DFT results

gas-phase reaction W(O)H4 → W(O)H3 + H by CCSD(T)//PBE0-D3(BJ) (remark: not checked against measurements) → bond dissociation enthalpy at 298 K 271.3 kJ mol⁻¹
gas-phase reaction Ir(hfac)(CO)2 → Ir(CO)2 + hfac, hfac: hexafluoroacetylacetonato by PBE0-D3(BJ) (remark: not checked against measurements; spin-orbit coupling is treated only roughly) → bond dissociation enthalpy at 298 K 449.9 kJ mol⁻¹, reaction entropy ΔS<sub>r</sub> (298 K, 1 bar) 215 J/(mol K)
gas-phase reaction BF3(C2H4) → BF3 + C2H4 by r²SCAN-D4//PBE0-D3(BJ) (remark: this method missed its lab check; a ligand is only loosely held) → bond dissociation enthalpy at 298 K 12.5 kJ mol⁻¹
the gas-phase reaction Hf(GeH3)(NMe2)3 → Hf(NMe2)3 + GeH3 by ωB97M-V//PBE0-D3(BJ) (remark: not checked against measurements) → bond dissociation enthalpy at 298 K 302.2 kJ mol⁻¹, ΔG<sub>r</sub> at 298 K and 1 bar 253 kJ mol⁻¹, ΔG<sub>r</sub> at 500 K and 1 bar 217 kJ mol⁻¹, ΔG<sub>r</sub> at 700 K and 1 bar 183 kJ mol⁻¹
gas-phase reaction GeCl3(OH) → GeCl2(OH) + Cl by CCSD(T)//PBE0-D3(BJ) → bond dissociation enthalpy at 298 K 380.8 kJ mol⁻¹
the gas-phase reaction GaI2 → GaI + I by CCSD(T)//PBE0-D3(BJ) (remark: not checked against measurements) → bond dissociation enthalpy at 298 K 89.3 kJ mol⁻¹
gas-phase reaction W(tBu)Cl5 → WCl5 + tBu by ωB97M(2)//PBE0-D3(BJ) (remark: spin-orbit coupling is treated only roughly) → bond dissociation enthalpy at 298 K 77.0 kJ mol⁻¹
gas-phase reaction AlH2(tBu) → AlH2 + tBu by ωB97M-V//PBE0-D3(BJ) (remark: not checked against measurements) → bond dissociation enthalpy at 298 K 293.3 kJ mol⁻¹, ΔG<sub>r</sub> at 298 K and 1 bar 244 kJ mol⁻¹, ΔG<sub>r</sub> at 500 K and 1 bar 210 kJ mol⁻¹, ΔG<sub>r</sub> at 700 K and 1 bar 177 kJ mol⁻¹
the gas-phase reaction ReMe(CO)5 → Re(CO)5 + Me by r²SCAN-D4//PBE0-D3(BJ) → bond dissociation enthalpy at 298 K 206.6 kJ mol⁻¹
the gas-phase reaction CoF2 → CoF + F by ωB97M(2)//PBE0-D3(BJ) → bond dissociation enthalpy at 298 K 517.0 kJ mol⁻¹
gas-phase reaction BiH2 → BiH + H by CCSD(T)//PBE0-D3(BJ) (remark: not checked against measurements; spin-orbit coupling is treated only roughly) → bond dissociation enthalpy at 298 K 203.4 kJ mol⁻¹
gas-phase reaction In(NH2)(NMe2)2 → In(NMe2)2 + NH2 by ωB97M-V//PBE0-D3(BJ) (remark: not checked against measurements) → bond dissociation enthalpy at 298 K 298.2 kJ mol⁻¹, ΔG<sub>r</sub> at 298 K and 1 bar 257 kJ mol⁻¹, ΔG<sub>r</sub> at 500 K and 1 bar 227 kJ mol⁻¹, ΔG<sub>r</sub> at 700 K and 1 bar 197 kJ mol⁻¹